Within PBEsol, Mg2Y3Au2AgIn (space group Amm2) is found to have a volume per atom of 22 Å³ per atom.
Within MACE-MPA-0 (machine-learned potential), Ta4NbW (space group P4/mmm) is found to have a volume per atom of 18 Å³ per atom.
Ti3InO (space group Cmcm) was studied in PBEsol, where its volume per atom equals 15 Å³ per atom.
Within MACE-MPA-0 (machine-learned potential), LaCoBC (space group Cc) is found to have a volume per atom of 14 Å³ per atom.